Simulation summary

Task: estimate the RPBE result for Al6PAs2Sb3 in Pm.
Answer: harmonic mean of the directional hole effective masses 0.233 m₀